Calculated properties

gaseous Cr(C2Me2)(CO)4⁻, anion of: (2-butyne)tetracarbonylchromium by ωB97M-V//ωB97X-D3(BJ) -> ground-state spin multiplicity 2
In-Ga-O in the amorphous phase (In:Ga at. ratio 1:1), In atom (neighbours O at 2.06, 2.08, 2.08, 2.17 and 2.18 Å; nearest metal In at 3.27 Å; 2.61 Å from the defect) at interstitial H (charge +1; as a hydroxyl; nearest metals In at 2.5 Å, In at 2.6 Å, In at 2.7 Å, Ga at 2.8 Å and Ga at 2.8 Å) by r2SCAN meta-GGA (remark: not checked against measurements; a learned potential made the glass; includes a lasting rearrangement of the glass; without the cell's charged background, about 0.2 eV higher per unit of positive charge; with the core hole its sign may differ) -> initial-state In 1s binding-energy shift (relative to its element's mean in the defect-free film) 0.22 eV, initial-state In 1s binding-energy shift (relative to the same atom without the defect) 0.33 eV
cubic diamond (C), Y at a substitutional site, +2 charge state, S = 3/2, near-C3v symmetry by r2SCAN on HSE06 geometries (remark: the ground state is unsure) -> net spin on all the C atoms 2.72 electrons, net spin on all the Y atoms 0.28 electrons
gas-phase ligand exchange between NbH2F3 and BH3 to form NbH3F2 and BH2F by r2SCAN-D4//ωB97X-D3(BJ) (remark: not checked against measurements) -> reaction enthalpy at 298 K -7.5 kJ/mol
atomic N adsorbed on Ru(10-15) precovered with 8.9 NH per nm², 1.35 nm² cell by rev-vdW-DF2 (remark: this method missed its lab check on clean surfaces; the layer rearranges into a higher form than its reference, and a lower one may exist) -> formation energy (against NH3(g) and H2(g)) 0.69 eV, change in adsorption energy from the clean surface (positive if weaker) 0.99 eV
N_O defect near the interface between amorphous SiO2 and the amorphous InGaZnO4 beneath it, site in the amorphous InGaZnO4 film, 2.5 Å off interface 1, bonds to 1 gallium, 1 indium and 1 zinc by r2SCAN meta-GGA (remark: one site in one model; the glass itself may hold the carrier; includes a wider rearrangement of the stack; not converged with the cell's size; the same calculation in HSE06 missed its lab check) -> transition level above valence band of amorphous InGaZnO4 (+2/-1) 0.93 eV
reaction Ir(EtCp)(chd)* → Ir(cyclo[C(CHCH3)CHCHCHCH])(chd)* + H* on Ir(111) precovered with 5.6 NH per nm², 1.61 nm² cell, chd: 1,3-cyclohexadiene by rev-vdW-DF2 (remark: this method missed its lab check on clean surfaces' barriers; the barrier may be too high, as the path starts above the reactants' lowest state; counts from the reactant's rearranged layer; the top may be too high, as its layer is in a higher form than the reactant's; the search may have missed a lower arrangement of the layer; it binds differently on the clean surface) -> energy of the transition state less that on the clean surface, both relative to the gas 1.28 eV
attack of aqueous F⁻, accompanied by NH4⁺, on SiGe (modeled by the Ge(OH)3-SiH3 cluster) with rupture of the Ge–Si bond, 3 additional explicit water molecules, 1 M preassociated etchant, alternative associative pathway, not the lowest path found by ωB97M-V/SMD//B3LYP-D4 (remark: this method missed its lab check; ωB97M-V's barriers for Ge and SiGe are far above those from measured etch rates) -> Gibbs energy barrier at 25 °C (largest rise from the reactants or any minimum reached first) 151.6 kJ/mol
elementary step CHCCHCHC* + * → CCHCHC* + CH* on Pt(111) by rev-vdW-DF2 (remark: this method missed its lab check; the saddle has no imaginary mode on a rigid slab) -> activation barrier from the adsorbed reactant 1.32 eV
gaseous S(OtBu)2⁻, doublet, anion of: bis(tert-butoxo)sulfur by ωB97X-D3(BJ) -> zero-point energy 6.809 eV
beta-Si3N4 [#176], B-Ge pair (B_{Si}–Ge_{Si}), charge 0, spin 1/2, about Cs symmetry, nucleus: Si with 4 N at 1.72 to 1.74 Å, 3.5 Å from the atom with the most spin, mean of 2 alike by PBEsol on HSE06 geometries -> net spin on the atom (in its Voronoi cell) 0.001 electrons
baddeleyite-type HfO2, Lu-Sc pair (Lu_{Hf}–Sc_{Hf}), charge -1, spin 1/2, about C1 symmetry, nucleus: O with 2 Hf at 2.00 to 2.09 Å and 1 Lu at 2.14 Å, 2.88 Å from the atom with the most spin by DD-PBE0 on HSE06 geometries (remark: this charge is never the stable one) -> isotropic ¹⁷O hyperfine coupling a -4.08 MHz, axial ¹⁷O hyperfine coupling b (A∥ = a + 2b) -3.95 MHz, quadrupole coupling eQVzz/h of ¹⁷O 1.01 MHz, net spin on the atom (in its Voronoi cell) 0.021 electrons
van der Waals homobilayer of CdCl2 (twist angle θ = 0°, AbC BcA stacking), bottom-up stacking notation, uppercase anions by rev-vdW-DF2 (remark: not checked against measurements) -> energy relative to AbC AbC stacking 0.41 meV per unit cell, interlayer spacing between the facing atomic planes 2.975 Å, interlayer shear mode of rigid layers 15.9 cm-1, interlayer breathing mode of rigid layers 31.5 cm-1
GaAs(110) with OH and H coadsorbed one per site on all first-layer Ga and As atoms respectively, band of the symmetric C-H stretch of CH3 bonded to Si (3 modes per cell) at the reacting site after the step O-H* + SiMe3(NMe2) → O-SiMe3* + HNMe2, cell area 1.4 nm² by GGA-PBEsol (remark: not checked against measurements; the product may have lower forms; rough, from few k-points) -> infrared intensity (per cell, summed over both in-plane directions) 27 km/mol
5-fold site on the ScF3(100) surface, ligand transfer F* + AlCl(CH3)2 → Cl* + AlF(CH3)2, which hands Cl to a top Sc atom (originally bonded to 5 F), 1.62 nm² surface cell by ωB97M-V//r2SCAN+rVV10 (remark: not checked against measurements) -> energy of the most strongly bound state found (relative to the separated reactants) -2.83 eV, reaction energy (from the most strongly bound state found to the separated products) 2.60 eV
an NbOI2-type monolayer of TaOCl2, in a form with no polar shift, on its own relaxed lattice by r2SCAN meta-GGA (remark: not checked against measurements; it has no polar well) -> energy relative to the polar form 0.0 meV per 8-atom cell
zinc-blende GaP [F-43m], Li on Ga's site, charge -1, spin 1/2, about C3v symmetry, nucleus: Li with 4 P at 2.33 to 2.54 Å, part of the defect, 2.54 Å from the atom with the most spin by HSE06 hybrid DFT -> isotropic ⁷Li hyperfine coupling a -3.43 MHz, axial ⁷Li hyperfine coupling b (A∥ = a + 2b) 2.24 MHz, quadrupole coupling eQVzz/h of ⁷Li -0.18 MHz, net spin on the atom (in its Voronoi cell) 0.059 electrons, net p spin on the atom (in its PAW sphere) 0.004 electrons
p(2×1)-O/W(110) (0.5 ML, threefold hollow), C atom (in C6H14N; bonded to H, N and 2 C; C-N 1.50 Å, C-C 1.53 to 1.54 Å) of the adsorbed product of the step SiH3(NiPr2) → SiH3* + NiPr2*, adsorbed at an areal density of 0.88/nm² by r2SCAN ΔSCF on r2SCAN+rVV10 geometries (remark: not checked against measurements; the product may have lower forms) -> core-level C 1s binding-energy shift (relative to C bonded to H, N and 2 C in gaseous SiH3(NiPr2), after adding the adsorbate-free surface's work function) -1.13 eV, initial-state part of the C 1s shift (relative to C bonded to H, N and 2 C in gaseous SiH3(NiPr2), after adding the adsorbate-free surface's work function) 1.51 eV, final-state (screening) part of the C 1s shift (relative to C bonded to H, N and 2 C in gaseous SiH3(NiPr2), after adding the adsorbate-free surface's work function) -2.64 eV
interstitial O near the a-HfO2/a-In3GaZn2O8 interface, 0.8 Å from interface 2 in the amorphous HfO2 layer, with 3 Hf and 1 Zn nearest neighbors at charge 0 versus 3 Hf and 1 Zn at charge -2 by HISS (remark: one site in one model; the same calculation in HSE06 missed its lab check) -> effective correlation energy U (charge -1) -0.84 eV
gaseous PN, name: phosphorus mononitride by G0W0@ωB97X-D3(BJ)//ωB97X-D3(BJ) -> binding energy of occupied level 1 (counted from the highest, with levels of like energy grouped) 12.0 eV, binding energy of occupied level 2 (counted from the highest, with levels of like energy grouped) 12.3 eV, binding energy of occupied level 3 (counted from the highest, with levels of like energy grouped) 16.7 eV
Mo3 Si1 [#223], Zn replacing Mo by r2SCAN meta-GGA (remark: not checked against measurements) -> solution energy (against bulk Zn and bulk Mo) 1.92 eV
a-InGaZnO4 with 6.9 surface OH sites per nm², band of the Ga-O stretch of O bonded to Ga and Si (mixed with the antisymmetric Si-O stretch of O bonded to Ga and Si; the higher in wavenumber of 2 such; one mode per cell) at the reacting site after the step O-H* + O-SiMe2(NMe2)* → (O)2SiMe2* + HNMe2 (earlier: SiMe2(NMe2)2 binds at O-H and loses NMe2 as HNMe2), cell area 1.2 nm² by rev-vdW-DF2 (remark: one small patch, and a learned potential made the glass; the product may have lower forms) -> mean length of the stretching bonds 1.802 Å
In-Ga-Zn oxide (amorphous, 1:1:2 metal atomic ratio), O atom (bonded to 2 Ga and 1 Zn; 3.45 Å from the defect) at interstitial H (charge -1; as a hydroxyl; nearest metals Ga at 2.3 Å, Zn at 2.4 Å, In at 3.0 Å, Ga at 3.1 Å and In at 3.1 Å) by r2SCAN meta-GGA (remark: not checked against measurements; a learned potential made the glass; it may ionize in a larger cell; metals trap two of the electrons, and in HSE06 such forms are almost never as stable as charge +1; without the cell's charged background, about 0.2 eV higher per unit of positive charge; with the core hole its sign may differ) -> initial-state O 1s binding-energy shift (relative to its element's mean in the defect-free film) 0.17 eV, initial-state O 1s binding-energy shift (relative to the same atom without the defect) -0.15 eV
anatase-phase TiO2 with 1 Ti replaced by Dy and 1 O replaced by F in a cell of 16 formula units, lowest-energy configuration found, zero stress, space group Pm, axes of the ideal anatase cell with a ≤ b by PBEsol on r2SCAN+rVV10 geometries (remark: not checked against measurements; functionals give different space groups) -> mean Born effective charge of Ti along a 6.30 e, mean Born effective charge of Ti along b 6.41 e, mean Born effective charge of Ti along c 5.60 e, mean Born effective charge of Dy along a 3.72 e, mean Born effective charge of Dy along b 4.58 e, mean Born effective charge of Dy along c 4.25 e
a shorted capacitor of tetragonal (P4mm) PbTiO3 (001) on SrO-ended SrRuO3(001) and under SrO-ended SrVO3(001), 17 cation planes thick, ending in TiO2, cubic perovskite SrRuO3 and cubic perovskite SrVO3 strained to fit the film, abrupt single-domain model, polarized away from the top interface by r2SCAN+rVV10 (remark: not checked against measurements; carriers spilled into the film in r2SCAN+rVV10, so barriers and fields reflect a pinned band edge, not the interface) -> out-of-plane electric field in the film (negative if it opposes the polarization) -3.9 MV/cm
surface step Al(CH3)2Cl(ads) → Al(CH3)Cl(ads) + CH3(ads) on Al/Ir-terminated IrAl(110) with a preadsorbed CH3 coverage of 7.8 nm⁻², surface cell area 1.02 nm² by rev-vdW-DF2 (remark: this method missed its lab check on clean surfaces' barriers; the barrier may be too high, as the path starts above the reactants' lowest state; a structure isn't fully relaxed) -> activation barrier from the adsorbed reactant 2.47 eV, energy of the transition state relative to the gas-phase reactant 1.88 eV
amorphous In-Ga-Zn oxide (In:Ga:Zn = 1:2:1), Ga atom (neighbours O at 1.84, 1.85, 1.87 and 1.90 Å; nearest metal Ga at 2.80 Å; 1.93 Å from the defect) at an O vacancy (charge +2; the missing O was bonded to 2 Ga and 1 Zn; nearest metals Ga at 1.9 Å, Zn at 2.3 Å, Ga at 2.6 Å, Zn at 3.2 Å and Zn at 3.2 Å) by LAK on r2SCAN geometries (remark: such values missed their lab check; a learned potential made the glass) -> quadrupole coupling C_Q of ⁷¹Ga 25.3 MHz, field-gradient asymmetry η 0.48
α-Al2O3, La-vacancy pair (La_{Al}–V_{O}), charge +1, spin 1/2, about C1 symmetry, nucleus: Al with 5 O at 1.81 to 1.96 Å, with the most spin by DD-PBE0 on HSE06 geometries (remark: the isotropic part lacks core polarization) -> isotropic ²⁷Al hyperfine coupling a 237 MHz, axial ²⁷Al hyperfine coupling b (A∥ = a + 2b) 18.4 MHz
α-NbO2 [I41/a], interstitial Na by r2SCAN with HSE06 band edges (remark: a lower state may be missing; a further charge may be stable) -> highest stable charge 1 e, lowest stable charge 0.00 e
Mg3CdTe4 [P-43m], Ge on Cd's site, an ordered alloy by DD-RSH-CAM (remark: spin-orbit coupling matters here, and is left out) -> transition level above valence band (+2/+1) 1.03 eV, transition level below conduction band (+2/+1) 2.32 eV, transition level above valence band (+1/0) 1.40 eV, transition level below conduction band (+1/0) 1.95 eV, transition level above valence band (0/-1) 3.24 eV, transition level below conduction band (0/-1) 0.12 eV
In-Zn-O in the amorphous phase (In:Zn at. ratio 1:5), O atom (neighbours Zn at 1.94 Å (which has 4 O), Zn at 1.99 Å (4 O), Zn at 2.10 Å (5 O), In at 2.15 Å (6 O); 3.1 Å from the defect) at an O vacancy (charge +2; the missing O was bonded to 4 Zn; nearest metals Zn at 2.2 Å, Zn at 2.2 Å, Zn at 2.3 Å, Zn at 2.6 Å and In at 2.9 Å) by r2SCAN with half a core hole (remark: such values missed their lab check; a learned potential made the glass) -> shift of the onset of the O K-edge absorption (relative to the same atom without the defect) -0.33 eV, shift of the centroid of the O K-edge absorption (relative to the same atom without the defect) -0.03 eV
the aqueous oxidation of the Ge-Ge bond of GeH(OH)2-GeH3 (a cluster model of germanium) by H2O2 with HCl, 3 further explicit waters, etchant at 1 mol/L, its parts already together, multistep oxidation by r2SCAN-D4/SMD//B3LYP-D4 (remark: this method missed its lab check; B3LYP-D4 and ωB97M-V disagree, so the saddle may be misplaced; ωB97M-V's barriers for Ge and SiGe are far above those from measured etch rates) -> Gibbs energy barrier at 25 °C (largest rise from the reactants or any minimum reached first) 73.2 kJ/mol, log10 of the Eyring rate per bond in s⁻¹ (25 °C, 1 mol/L of preassociated etchant) 0.0